{"formula": "α-cristobalite SiO2(101) with 4.9 single silanols per nm²", "case": "C atom (in a molecule with no bond to the surface; bonded to 2 H and 2 C; one of 2 alike) of intact adsorbed BuSH, coverage 0.61 per nm²", "xc": "r2SCAN ΔSCF on r2SCAN+rVV10 geometries", "remark": "not checked against measurements", "core-level C 1s binding-energy shift (relative to C bonded to 2 H and 2 C in gaseous BuSH, 1.52 and 1.53 Å from its heavy neighbours) [eV]": -0.46, "initial-state part of the C 1s shift (relative to C bonded to 2 H and 2 C in gaseous BuSH, 1.52 and 1.53 Å from its heavy neighbours) [eV]": 0.18, "final-state (screening) part of the C 1s shift (relative to C bonded to 2 H and 2 C in gaseous BuSH, 1.52 and 1.53 Å from its heavy neighbours) [eV]": -0.64}